Computed values

BaIn in Cmcm, no. 63 / r2SCAN+SOC (remark: The undoped crystal's own electrons and holes change the coefficient by 10 μV/K or more up to 10²¹ per cm³ at 300 K, up to 10²¹ at 600 K and up to 10²¹ at 900 K, and the second set's often at heavier doping and lower temperature too. Those values, of which some even have their sign reversed, hang on the overlap, and on giving electrons and holes the same relaxation time. r2SCAN can close a real gap. HSE06 gives these bands no gap) / intrinsic conductivity normalised by the relaxation time τ at 300 K: 79 ×10¹⁸ per Ω m s / intrinsic conductivity normalised by the relaxation time τ at 600 K: 81 ×10¹⁸ per Ω m s / intrinsic conductivity normalised by the relaxation time τ at 900 K: 84 ×10¹⁸ per Ω m s
AuInS₂ in P6₃/mmc, no. 194 / r2SCAN+SOC (remark: The undoped crystal's own electrons and holes change the coefficient by 10 μV/K or more up to 10¹⁸ per cm³ at 900 K, and the second set's often at heavier doping and lower temperature too. Those values hang on the gap, and on giving electrons and holes the same relaxation time. r2SCAN usually makes a gap too narrow. HSE06 gives these bands a gap of 1.82 eV) / undoped electrical conductivity over relaxation time along the a axis at 900 K: 0.0051 ×10¹⁸ per Ω m s / σcc/τ at zero doping and T = 900 K: 0.0094 ×10¹⁸ per Ω m s